DFT results

SiF4 adsorbed on hydroxylated bixbyite Y2O3(111), with 3.1 bridging OH per nm², coverage 0.52 per nm², intact / r²SCAN+rVV10 / shortest bond from adsorbate F to surface Y 2.40 Å / shortest bond from adsorbate Si to surface O 1.64 Å / largest change in Si-F bond length on adsorption 0.155 Å